Calculated properties

Formula; Space group; Case; Functional; Remark; CBM effective mass [m₀]; measured
CdGe2Br6; P-3m1; -; optB88-vdW; -; 0.34; -
Ge4SSe2Te; Cm; -; GLLB-SC; -; 0.25; -
YBiAl2O6; R32; -; r²SCAN; -; 0.38; -
ordered W0.75Mo0.25S2; Pmm2; under biaxial strain of +1.6% in the (010) plane, other dimensions fixed; PBE+D3(BJ); doubtful; 0.56; -
B2 CsBr; -; external pressure of 1 GPa; PBE+D3(BJ); -; 0.30; -
cubic perovskite LaAlO3; -; under biaxial strain of +2.4% in the (001) plane, other dimensions fixed; r2SCAN+rVV10; -; 0.55; -
HgMg2SeTe2; I-4m2; -; LDA; -; 0.09; -
ordered Cs0.5Rb0.5Cl; P4/mmm; -; AM05; -; 0.38; -
ordered GaTe0.5Se0.5; P3m1; -; PBE+D3(BJ); doubtful: the gap is so narrow that the bands may be inverted; 0.07; -
BaSrPbSnO6; P3m1; -; r²SCAN; -; 0.47; -
P2Se5; Fdd2; +1.2% biaxial strain in the (100) plane; PBE+rVV10L; -; 0.52; -
zinc-blende ZnS; -; uniaxial strain ∥ [001]: -1.6%; PBEsol; -; 0.17; unstrained ZnS (cubic, F-43m): electron mass 0.34 m_e
YAlO3; R32; -; AM05; -; 0.48; -
KNaZn2F6; Fm-3m; -; PW91; -; 0.46; -
YVN2Br2; R3m; -; PBE+D3(BJ); -; 5.71; -
ordered Mg0.5Zn0.5F2; I41/amd; external pressure of 5 GPa; PBE; -; 0.47; -